PET-MAD-S 1.6 (machine-learned potential) gives cubic SrHfO3 (Pm-3m) (at 4 GPa) (remark: without LO-TO splitting) a maximum zone-center phonon frequency (no LO-TO splitting) of 620 cm^-1.